DFT results

With DFT-PBE, we obtain for SnO₂ in #154 a lowest optical phonon frequency at Γ (imaginary shown as negative) of 94.09 1/cm, a mean electronic dielectric constant ε_∞ of 3.651 and a n_avg (long-wavelength limit, mean over directions) of 1.911. Experiment gives SnO2 (P42/mnm) a refractive index of 1.997 (at 589 nm). Experiment gives SnO2 (rutile, P42/mnm) an electronic permittivity of 4 (directional average).
With DFT-PBEsol, we obtain for V₂N₃ in #164 a volume of 8.3 Å3/atom.
With vdW-DF-cx, we obtain for GeSi3O8 in Pmmm (+1.6% biaxial strain in the (001) plane) a calculated minimum direct band gap of 3.001 eV.
With rev-vdW-DF2, we obtain for FeI3 in P63/mcm a density of states within about 0.2 eV of the Fermi energy of 0.854 states/eV per atom, a spin polarisation in the vicinity of the Fermi level of -85.57 % and a maximum local spin moment of 1.047 Bohr magnetons.
Calculations on SnSe₂ in #122 (on the lattice of SnS2) with PBE+D3 yield a calculated minimum direct band gap of 0.917 eV. As measured, unstrained SnSe2 (CdI2 type, P-3m1) has a smallest direct gap of 1.62 eV (single crystal, 300 K, forbidden direct transitions, optical absorption edge).
Calculations on příbramite (CuSbSe₂) in #62 (-3% biaxial strain in the (010) plane) with DFT-PBE yield an energy difference ΔE with respect to the unstrained lattice of 10.59 meV per atom and an average in-plane stress (σ_xx + σ_yy)/2 (tensile > 0) of -2.331 GPa.
Calculations on CuPdNiGa in #216 (at 5 GPa) with LAK yield a density of states within about 0.2 eV of the Fermi energy of 0.510 states/eV per atom and a mean Fermi velocity ⟨v_F⟩ of 5.784 10⁵ m/s.
With DFT (r2SCAN), we obtain for InBBi2 in R3m a volume of 27.4 Å3/atom.
Calculations on W₂MoSi₆ in #21 (at 2.5 GPa) with DFT-PBEsol yield a volume of 13.2 Å3/atom.
With hybrid DFT (HSE06), we obtain for SnGe₃Si₂N₈ in #6 a calculated bandgap of 3.45 eV.
Calculations on LiNiVO₄ in #63 (+5.4% shear strain between [010] and [100]) with DFT-PBE yield a total magnetic moment per atom of 0.29 μ_B/atom.
Calculations on hexagonal diamond Si in #194 (+4.5% biaxial strain in the (0001) plane) with GW (G₀W₀@LDA) yield a calculated bandgap of 0.71 eV. Experimentally, unstrained Si (4H, P63/mmc) has an optical gap of 1.2 eV (single crystal).